[r2SCAN meta-GGA] tetragonal Ni₂MnAl [P4/mmm]: total magnetic moment per atom = 1.13 μB/atom
[WC] Co4Ag3Pd [R-3m] (remark: doubtful: it includes the strain energy of another functional's geometry): ΔHf = 0.41 eV/atom
[r2SCAN meta-GGA] trigonal In₂GaAs₃ (11-20) surface [P3m1], t_film = 4.3 Å: EA = 3.53 eV
[rev-vdW-DF2] cubic MoMn₂Si [Fm-3m], neutral antisite Mn on the Si sublattice, 32-atom supercell, referenced to the pure elements (remark: doubtful: it includes the strain energy of another functional's geometry): formation enthalpy = 1.14 eV